Crystal, Case, Theory, Remark, Result
protonolysis reaction SiH₂I₂(g) + CH₃C(O)OH(g) → SiH₂IOC(CH₃)(O)(g) + HI(g), -, PW6B95-D3(BJ)//ωB97X-D3(BJ), the same calculation in ωB97M-V missed its lab check on activation energies, activation enthalpy at 298 K relative to the separated reactants on the singlet surface 43.4 kJ/mol
the gas-phase protolysis Rh(EtCp)(cod) + HCl → Rh(cod)Cl + EtCpH, "EtCpH: 1-ethylcyclopentadiene, cod: 1,5-cyclooctadiene", ωB97M-V//ωB97X-D3(BJ), this method missed its lab check on activation energies; the saddle lies below the separated products, activation enthalpy at 298 K relative to the separated reactants on the singlet surface 70.8 kJ/mol
ligand-exchange pathway from RhCl₃ + SiH₂Cl₂ to RhHCl₂ + SiHCl₃ in the gas phase, -, CCSD(T)//ωB97X-D3(BJ), "not checked against measurements; a ground state's spin is unsure; its basis overbinds saddles with such heavy atoms, so the barrier is probably too low", activation enthalpy at 298 K relative to the separated reactants on the singlet surface -87.9 kJ/mol
gas-phase reaction Ru(C2H5)Cp(CO)2 + Si(CH3)(OSiH3)3 → Ru(C2H5)(CH3)(CO)2 + Si(OSiH3)3(cyclo[CHCHCHCHCH]), second reactant: a molecular model of a methyl; surface modeled: a low-k organosilicate, r2SCAN-D4//ωB97X-D3(BJ), "not checked against measurements; another of the model's groups binds in the highest saddle, which may lie too low; part of the path wasn't followed, so the barrier may be higher", activation enthalpy at 298 K relative to the separated reactants on the singlet surface 252.0 kJ/mol
protonolysis reaction WH₂Cl₃(g) + H₂(g) → WH₃Cl₂(g) + HCl(g), -, PBE0-D3(BJ)//ωB97X-D3(BJ), the same calculation in ωB97M-V missed its lab check on activation energies; the saddle lies below the separated products; a structure keeps a stray imaginary mode; strong spin-orbit coupling is left out, ΔH‡(298 K) relative to separated reactants on the doublet surface 84.1 kJ/mol
gas-phase reaction Hf(N(CH3)2)3Cp + SiH(NH2)3 → HfH(N(CH3)2)3 + Si(NH2)3(cyclo[CHCHCHCHCH]), second reactant: a molecular model of a hydride on nitride; surface modeled: silicon nitride, r2SCAN-D4//ωB97X-D3(BJ), "not checked against measurements; the saddle lies below the separated products; another of the model's groups binds in the highest saddle, which may lie too low", activation enthalpy at 298 K relative to the separated reactants on the singlet surface 116.1 kJ/mol
protonolysis reaction SiClI(CH₃)₂(g) + HI(g) → SiClI₂CH₃(g) + CH₄(g), -, ωB97M-V//ωB97X-D3(BJ), this method missed its lab check on activation energies, activation enthalpy at 298 K relative to the separated reactants on the singlet surface 184.7 kJ/mol
"protolysis of Al(CH₃CH(CH₃)O)(CH₃O)(CH₃) by CH₃OH in the gas phase, giving Al(CH₃CH(CH₃)O)(CH₃O)₂ and CH₄", -, ωB97M-V//ωB97X-D3(BJ), this method missed its lab check on activation energies, activation enthalpy at 298 K relative to the separated reactants on the singlet surface -12.0 kJ/mol
oxidative addition reaction CoH(PF₃)₃ + CH₄ → CoH₂(CH₃)(PF₃)₃ in the gas phase, -, PW6B95-D3(BJ)//ωB97X-D3(BJ), the same calculation in ωB97M-V missed its lab check on activation energies, activation enthalpy at 298 K relative to the separated reactants on the singlet surface 52.3 kJ/mol
protonolysis reaction SiH(CH₃)₂(OCH₃)(g) + CH₃OH(g) → SiH(CH₃)(OCH₃)₂(g) + CH₄(g), -, r2SCAN-D4//ωB97X-D3(BJ), the same calculation in ωB97M-V missed its lab check on activation energies, activation enthalpy at 298 K relative to the separated reactants on the singlet surface 139.5 kJ/mol
gas-phase ligand exchange SiH3N(CH3)2 + Si(CH3)3(N(CH3)2) → SiH2(N(CH3)2)2 + SiH(CH3)3, -, PBE0-D3(BJ)//ωB97X-D3(BJ), "not checked against measurements; part of the path wasn't followed, so the barrier may be higher", activation enthalpy at 298 K relative to the separated reactants on the singlet surface 93.6 kJ/mol
protonolysis reaction AlF₃(g) + HBr(g) → AlBrF₂(g) + HF(g), -, r2SCAN-D4//ωB97X-D3(BJ), the same calculation in ωB97M-V missed its lab check on activation energies; the saddle lies below the separated products, activation enthalpy at 298 K relative to the separated reactants on the singlet surface -37.0 kJ/mol
ligand-exchange pathway from SiBr₂(CH₃)₂ + Al(CH₃)₃ to SiBr(CH₃)₃ + Al(CH₃)₂Br in the gas phase, -, PBE0-D3(BJ)//ωB97X-D3(BJ), not checked against measurements, activation enthalpy at 298 K relative to the separated reactants on the singlet surface 75.8 kJ/mol
the gas-phase protolysis Ni(acac)2 + HCOOH → Ni(HCOO)(acac) + Hacac, "Hacac: acetylacetone (enol), acac: acetylacetonate", PBE0-D3(BJ)//ωB97X-D3(BJ) (ωB97X-V for some structures), the same calculation in ωB97M-V missed its lab check on activation energies; the saddle lies below the separated products; a ground state's spin is unsure, enthalpy barrier at 298 K with respect to the free reactants on the triplet potential energy surface 1.9 kJ/mol
protonolysis reaction In(CH₃)₃(g) + CH₃CH₂OH(g) → In(CH₃CH₂O)(CH₃)₂(g) + CH₄(g), -, PBE0-D3(BJ)//ωB97X-D3(BJ), the same calculation in ωB97M-V missed its lab check on activation energies, activation enthalpy at 298 K relative to the separated reactants on the singlet surface 23.6 kJ/mol
gas-phase protolysis Ti(N(CH3)2)4 + (CH3)2NNH2 → Ti(CH3N(CH3)NH)(N(CH3)2)3 + HN(CH3)2, -, PW6B95-D3(BJ)//ωB97X-D3(BJ), the same calculation in ωB97M-V missed its lab check on activation energies, activation enthalpy at 298 K relative to the separated reactants on the singlet surface 32.3 kJ/mol
"MoI₄ + SiH₂Cl₂ → Mo(SiHCl₂)I₃ + HI (silylation, gas phase)", -, PBE0-D3(BJ)//ωB97X-D3(BJ) (ωB97X-V for some structures), not checked against measurements, enthalpy barrier at 298 K with respect to the free reactants on the triplet potential energy surface 91.3 kJ/mol
gas-phase protolysis WH(NH2)Cp2 + NH3 → W(NH2)2Cp2 + H2, -, ωB97M-V//ωB97X-D3(BJ), this method missed its lab check on activation energies, activation enthalpy at 298 K relative to the separated reactants on the singlet surface 177.2 kJ/mol
ligand-exchange pathway from Al(CH₃)₂Cl + SiH(CH₃)₃ to AlH(CH₃)₂ + SiCl(CH₃)₃ in the gas phase, -, CCSD(T)//ωB97X-D3(BJ), not checked against measurements, activation enthalpy at 298 K relative to the separated reactants on the singlet surface 69.7 kJ/mol
"In(CH₃)₃ + CH₃CH(CH₃)OH → In(CH₃CH(CH₃)O)(CH₃)₂ + CH₄ (protonolysis, gas phase)", -, PW6B95-D3(BJ)//ωB97X-D3(BJ), the same calculation in ωB97M-V missed its lab check on activation energies, activation enthalpy at 298 K relative to the separated reactants on the singlet surface 31.9 kJ/mol
abstraction reaction MoCl₄ + GeH₃ → MoCl₃ + GeH₃Cl in the gas phase, -, CCSD(T)//ωB97X-D3(BJ), "the same calculation in ωB97M-V missed its lab check on activation energies; its basis overbinds saddles with such heavy atoms, so the barrier is probably too low", "activation enthalpy ΔH‡ at 298 K (quartet pathway, relative to isolated reactants) -25.6 kJ/mol"
ligand-exchange pathway from SiH(CH₃)₃ + GeH₄ to SiH₂(CH₃)₂ + GeH₃CH₃ in the gas phase, -, CCSD(T)//ωB97X-D3(BJ), "not checked against measurements; its basis overbinds saddles with such heavy atoms, so the barrier is probably too low", activation enthalpy at 298 K relative to the separated reactants on the singlet surface 328.6 kJ/mol
gas-phase protolysis Sc(MeCp)3 + CH3OH → Sc(CH3O)(MeCp)2 + MeCpH, MeCpH: 1-methylcyclopentadiene, PBE0-D3(BJ)//ωB97X-D3(BJ), the same calculation in ωB97M-V missed its lab check on activation energies, activation enthalpy at 298 K relative to the separated reactants on the singlet surface -36.4 kJ/mol
the gas-phase abstraction B(CH3)3 + CH3 → B(CH2)(CH3)2 + CH4, -, CCSD(T)//ωB97X-D3(BJ), the same calculation in ωB97M-V missed its lab check on activation energies, ΔH‡(298 K) relative to separated reactants on the doublet surface 40.5 kJ/mol